First-principles data

formula  space group  case  functional  remark  highest-frequency Γ mode without LO–TO splitting [1/cm]
MoIr<sub>3</sub>  P6<sub>3</sub>/mmc  -  DFT (r2SCAN)  without LO-TO splitting  217
CsKAu2F8  Imm2  -  HISS+SOC  without LO-TO splitting  629
AlIn<sub>3</sub>O<sub>6</sub>  R3  -  SevenNet-0 (machine-learned potential)  without LO-TO splitting  597
Ba<sub>2</sub>Ir<sub>2</sub>RhAuB<sub>4</sub>  C222  -  DFT (r2SCAN)  without LO-TO splitting  638
Pd<sub>2</sub>InAl  P4/mmm  -  MACE-MPA-0 (machine-learned potential)  without LO-TO splitting  262
SnGeO<sub>4</sub>  Pmmm  +1.5% uniaxial strain along [100]  MACE-MPA-0 (machine-learned potential)  without LO-TO splitting  800
SrSiAs<sub>2</sub>  I-42d  -  DFT (PBEsol)  without LO-TO splitting  401
SrCa<sub>2</sub>Zn<sub>2</sub>  Cmmm  -  hybrid DFT (HSE06)  without LO-TO splitting  171
Sc2GaN3  I4/mmm  +2% biaxial strain in the (001) plane  DFT (PBEsol)  without LO-TO splitting  673
HgGa4P4S  R3m  -  PET-MAD-S 1.6 (machine-learned potential)  without LO-TO splitting  385
NbRuIrCo  Pmmm  +1.6% biaxial strain in the (001) plane, other dimensions held  DFT (PBEsol)  without LO-TO splitting  191
Hf<sub>5</sub>Hg  P4/mmm  -  DFT-LDA  without LO-TO splitting  153
Cd<sub>4</sub>Zn<sub>3</sub>S<sub>6</sub>Se  R3m  at 2 GPa  MACE-MPA-0 (machine-learned potential)  without LO-TO splitting  324
NaPbSeCl  R3m  -  DFT (PBEsol)  without LO-TO splitting  167
TiTaPtAl5  Pmm2  -  DFT (PBEsol)  without LO-TO splitting  376
Y<sub>2</sub>Fe<sub>2</sub>CSi<sub>2</sub>  C2/m  at 1.5 GPa  DFT (r2SCAN)  without LO-TO splitting  867
CsOsF<sub>6</sub>  R-3m  +1.2% shear strain between [1-100] and [11-20]  DFT (PBEsol)  without LO-TO splitting  664
SrRhGa<sub>3</sub>  I4mm  -  SevenNet-l3i5 (machine-learned potential)  without LO-TO splitting  191
Ag<sub>2</sub>Au  I4/mmm  +2% biaxial strain in the (001) plane  MACE-MPA-0 (machine-learned potential)  without LO-TO splitting  135
Ba2SiF8  C2/m  -  DFT (r2SCAN)  without LO-TO splitting  790
TiAg  Pmma  +1.2% biaxial strain in the (010) plane  hybrid DFT (HSE06)  without LO-TO splitting  207
B2 CoFe  Pm-3m  -  hybrid DFT (HSE06)  without LO-TO splitting  275
Cd<sub>3</sub>GeI<sub>8</sub>  R-3m  +1% biaxial strain in the (0001) plane, other dimensions held  rVV10  without LO-TO splitting  140
Zr<sub>3</sub>ON  R-3  -  SevenNet-l3i5 (machine-learned potential)  without LO-TO splitting  539